Computed values

Within DFT-HSE06, a neutral vacancy on the lanthanum sublattice (V_La) in LaRuRhAs₂ in I4̄m2 (25-atom cell) is found to have an electronic DOS in a window of about ±0.4 eV centered on the Fermi energy of 0.355 states/eV per atom.